Simulation summary

* FeRu2Sn3 in Imma, No. 74: optB86b-vdW N(E) within ~0.4 eV of EF 0.662 states/eV per atom, near-EF spin polarization -32.61 %, maximum atom-resolved spin moment 2.503 Bohr magnetons